When an O atom (neighbours Ga at 1.87 Å (which has 4 O), Ga at 1.94 Å (4 O), Zn at 2.06 Å (4 O), Ga at 2.26 Å (5 O); 2.4 Å from the defect) at an O vacancy (charge +1; the missing O was bonded to 3 Ga; nearest metals Ga at 1.9 Å, Ga at 2.1 Å, Ga at 2.4 Å, Ga at 2.4 Å and Ga at 3.2 Å) in amorphous Ga-Zn mixed oxide with a molar Ga-to-Zn ratio of 5:1 is calculated with HSE06 on r²SCAN geometries (remark: not checked against measurements; a learned potential made the glass; this form is never the stable one in HSE06), the isotropic ¹⁷O hyperfine coupling is -50.9 MHz, the principal ¹⁷O hyperfine value (smallest in size) is -35.9 MHz, the principal ¹⁷O hyperfine value (middle in size) is -35.9 MHz and the principal ¹⁷O hyperfine value (largest in size) is -81.0 MHz. When Cu3Ti-type Cu3Sn (averaged over orientations, single crystal with fully diffuse surfaces, with the a axis shorter than b) is calculated with PBEsol + a Boltzmann size-effect model (remark: not checked against measurements; its bulk resistivity comes from a calculation that missed its lab check), the thin-film resistivity at 295 K (5 nm thick) is 14.7 μΩ cm, the thin-film resistivity at 295 K (10 nm thick) is 10.5 μΩ cm, the thin-film resistivity at 295 K (20 nm thick) is 8.23 μΩ cm and the thin-film resistivity at 295 K (50 nm thick) is 6.79 μΩ cm. We ran ωB97M-V/SMD//B3LYP-D4 on the second intermediate in the aqueous oxidation of the Ge-Si bond of GeH(SiH3)(OH)-SiH3 (a cluster model of SiGe) by H2O2 (3 further explicit waters, etchant at 1 mol/L, multistep oxidation; at this point: with the bond broken and nothing in its place) and found that its intrinsic atomic orbital charge on the central Ge is 0.02 e and its intrinsic atomic orbital charge on the leaving Si is 1.01 e. When SF6/CoSi2(111), clean surface, Si-Co-Si trilayer termination (coverage 0.91 per nm², intact) is calculated with rev-vdW-DF2 (remark: not checked against measurements; at best metastable, as a reacted form is lower in r2SCAN+rVV10), the adsorption energy (negative if bound) is -0.18 eV. We ran rev-vdW-DF2//r²SCAN+rVV10 on BCl3 adsorbed on amorphous SiO2 with 4.1 OH per nm² (coverage 0.69 per nm², intact) (remark: the same calculation in r2SCAN+rVV10 missed its lab check; one small patch, and a learned potential made the glass; the surface is metastable, as it has a lower form) and found that its adsorption energy (negative if bound) is -0.71 eV. We ran DFT-PBEsol on polar orthorhombic (Pca21) Hf0.75Zr0.25O2 with Ga on 6.25% of the cation sites and compensating vacancies on 1.56% of the O sites (stress-free, one quasi-random Hf23Zr7Ga2O63 cell) (remark: not checked against measurements) and found that its calculated band gap (counting any defect levels) is 3.63 eV. We ran r²SCAN+rVV10 on perovskite CaTiO3 with 1 Al for Ti and 1 Ta for Ti in 8 formula units (lowest arrangement found, stress-free, space group P-1) (remark: not checked against measurements) and found that its share of O in the valence band edge is 0.95, its share of Ti in the conduction band edge is 0.83 and its share of Ta in the conduction band edge is 0.11. We ran r²SCAN with HSE06 band edges on Li_i in β-moly disilicide in #180 (remark: a lower state may be missing; this method missed its lab check) and found that its highest stable charge is 1 e and its lowest stable charge is 0.00 e.